Simulation summary

r²SCAN run on Li2PdAl in F-43m finished: palladium 4d occupation number per atom = 9.5, occupied Pd 4d band center relative to the Fermi level = -3.42 eV, aluminum 3p occupation number per atom = 2.5, occupied Al 3p band center relative to the Fermi level = -2.35 eV
r²SCAN run on Zn5Ga3 in Cmmm finished: zinc 3d occupation number per atom = 10, occupied Zn 3d band center relative to the Fermi level = -7.91 eV, gallium 4s occupation number per atom = 1.5, occupied Ga 4s band center relative to the Fermi level = -6.38 eV, gallium 4p occupation number per atom = 2.9, occupied Ga 4p band center relative to the Fermi level = -4.33 eV
r²SCAN run on Rh3AgZn4 in P4/mmm finished: rhodium 4d occupation number per atom = 8.8, occupied Rh 4d band center relative to the Fermi level = -2.06 eV, silver 4d occupation number per atom = 9.9, occupied Ag 4d band center relative to the Fermi level = -5.41 eV, zinc 3d occupation number per atom = 10, occupied Zn 3d band center relative to the Fermi level = -7.03 eV
r²SCAN run on Ca2MnIr4Ga3 in P-4m2 finished: gallium 4p occupation number per atom = 2.4, occupied Ga 4p band center relative to the Fermi level = -3.26 eV